Simulation summary

* orthorhombic Sr6PdAg5 (#65): r²SCAN mean Bader effective charge QB of Sr 1.29 e, mean Bader effective charge QB of Pd -1.59 e, mean Bader effective charge QB of Ag -1.23 e
* monoclinic KCuScSe3 (#11): r2SCAN+rVV10 mean Bader effective charge QB of K 0.81 e, mean Bader effective charge QB of Cu 0.41 e, mean Bader effective charge QB of Sc 1.78 e, mean Bader effective charge QB of Se -1.00 e
* orthorhombic CaZnGe (#62): r²SCAN mean Bader effective charge QB of Ca 1.36 e, mean Bader effective charge QB of Zn -0.05 e, mean Bader effective charge QB of Ge -1.31 e
* cubic Sc4MgFe (#216): r²SCAN mean Bader effective charge QB of Sc 1.01 e, mean Bader effective charge QB of Mg -0.55 e, mean Bader effective charge QB of Fe -3.06 e